Q: What does r2SCAN on r2SCAN+rVV10 geometries give for a surface O atom (bonded to H and Si, and to B of the adsorbate; donating an H bond to O; 0.2 Å below the adsorbate-free surface's top heavy atom) beside intact adsorbed BCl3 on a-SiO2 functionalized with OH at 4.1 groups/nm² (at a coverage of 0.69/nm²) (remark: one small patch, and a learned potential made the glass; the surface is metastable, as it has a lower form)?
A: The ground-state QTAIM charge of O is -1.56 e and the net Bader charge of the core-ionized oxygen atom, core-hole charge included is -0.91 e.

Q: What does r2SCAN on r2SCAN+rVV10 geometries give for a surface O atom (bonded to 3 Al, and to W of the adsorbate; 0.1 Å above the adsorbate-free surface's top heavy atom) beside intact adsorbed W(NtBu)2(NMe2)2 on clean α-Al2O3(0001) (at a coverage of 0.73/nm²)?
A: The ground-state QTAIM charge of O is -1.59 e and the net Bader charge of the core-ionized oxygen atom, core-hole charge included is -0.94 e.

Q: What does r²SCAN give for silver in an interstitial position in monoclinic HfO2 in P2_1/c (charge +3, atom: O with 1 Ag at 1.97 Å and 3 Hf at 2.16 to 2.25 Å, 2.0 Å from the defect)?
A: The O Bader charge q (ground state) is -1.13 e and the Bader charge difference Δq of O (defective minus pristine crystal) is 0.16 e.

Task: estimate the r²SCAN result for scandium on the indium site in bixbyite In2O3 in Ia-3 (charge 0, on the In site with 6 O at 2.13 to 2.23 Å, atom: O with 3 In at 2.13 to 2.20 Å and 1 Sc at 2.20 Å, 2.2 Å from the defect).
Answer: O Bader charge q (ground state) -1.31 e and Bader charge difference Δq of O (defective minus pristine crystal) -0.02 e

Q: What does r²SCAN give for a zinc interstitial in InGaZnO4 in P2/m (q = +2 defect on the In lattice site with d(In–O) = 2.17–2.23 Å (×6), Ga/Zn row-ordered model) (remark: metastable, as the same atoms form a lower defect)?
A: The Q_O (Bader, single atom at r = 3.2 Å from the defect centre) is -1.32 e, the Q_O (Bader, single atom at r = 3.3 Å from the defect centre) is -1.32 e, the 2-atom average of the Zn net atomic charge (Bader) at 3.6 Å from the defect center is 1.32 e, the Q_Ga (Bader, single atom at r = 3.7 Å from the defect centre) is 1.92 e, the 2-atom average of the Zn net atomic charge (Bader) at 3.9 Å from the defect center is 1.33 e and the Q_Ga (Bader, single atom at r = 3.9 Å from the defect centre) is 1.93 e.

Task: estimate the r2SCAN on r2SCAN+rVV10 geometries result for an O atom (in O3Ru; bonded to Ru, and to 2 Si of the surface; one of 2 alike) of reacted RuO4 (split into O2Ru (on Si) and 2 × O (on Si)) on dimerized Si(100) (2×1) with a monolayer of H, one on each dimer atom (at a coverage of 0.85/nm²) (remark: other products may be lower).
Answer: ground-state QTAIM charge of O -1.60 e, net Bader charge of the core-ionized oxygen atom, core-hole charge included -0.99 e and screening electrons gained by the adsorbate with the core hole (Bader count, which overstates charge transfer) 0.39

Task: estimate the r2SCAN on r2SCAN+rVV10 geometries result for an O atom (bonded to H and C, and to Mo of the surface) of intact adsorbed BuOH on bare (110)-oriented molybdenum surface (at a coverage of 0.89/nm²).
Answer: ground-state QTAIM charge of O -1.25 e, net Bader charge of the core-ionized oxygen atom, core-hole charge included -0.88 e and screening electrons gained by the adsorbate with the core hole (Bader count, which overstates charge transfer) 0.49